Calculated properties

When tetragonal Al4Ba in No. 139 (at a (001) biaxial strain of +1.5%) is calculated with rev-vdW-DF2, the density of states within about 0.4 eV of the Fermi level is 0.269 states/eV per atom.
We ran rSCAN on hexagonal MoTaN2 in No. 174 and found that its density of states within about 0.4 eV of the Fermi level is 0.496 states/eV per atom.
We ran DFT-PBEsol on In on the Zn site in rhombohedral ZnCu in No. 166 (1 of 16 replaced) and found that its density of states within about 0.4 eV of the Fermi level is 0.265 states/eV per atom.
We ran DFT-PBE on tetragonal Al2Ti3Y3C2 in No. 99 and found that its density of states within about 0.4 eV of the Fermi level is 0.675 states/eV per atom.
When a neutral native Pt interstitial in 1T-PtTe2 (27-atom simulation cell) is calculated with rev-vdW-DF2, the density of states within about 0.4 eV of the Fermi level is 0.427 states/eV per atom.
When Ag on a lattice site in hexagonal Os in No. 194 (doped with 2.78% silver and biaxially strained by +1.5% in the (0001) plane) is calculated with DFT-PBE, the density of states within about 0.4 eV of the Fermi level is 0.587 states/eV per atom.
We ran rSCAN on Ga on the Si site in hexagonal AlBaSi in No. 187 (with 12.5% gallium) and found that its density of states within about 0.4 eV of the Fermi level is 0.473 states/eV per atom.
When orthorhombic Sn2Nb2ZrTa3 in No. 25 is calculated with DFT-PBEsol, the density of states within about 0.4 eV of the Fermi level is 1.081 states/eV per atom and the energy of mixing from Ta3Nb3Sn2 and Ta3Zr3Sn2 in the Pmm2 structure is 19.76 meV/atom.